Calculated properties

At the HSE level, LaIrSiC (space group P4/nmm, #129) shows an atomic volume of 17.2 Å³/atom.

According to r²SCAN, TiW2C2 (space group Immm) has an atomic volume of 11.7 Å³/atom.

At the DFT-LDA level, CuInGeS4 (space group I-4, #82) shows an atomic volume of 21.0 Å³/atom.

At the r2SCAN-L level, Hf5TiS6 (space group P-62m) (+1% biaxial strain in the (0001) plane) shows an atomic volume of 17.0 Å³/atom.

According to DFT-LDA, ZrAuGa2 (space group P4/mmm, #123) has an atomic volume of 16.7 Å³/atom.

According to r2SCAN+D4, In3Al2AsSb4 (space group R3m) has an atomic volume of 31.1 Å³/atom.

At the GGA-PBEsol level, SrHfAu2Ga2 (space group P-6m2) shows an atomic volume of 20.9 Å³/atom.

At the PET-OMAD-S (machine-learned potential) level, KInCl3 (space group R3) shows an atomic volume of 30.7 Å³/atom.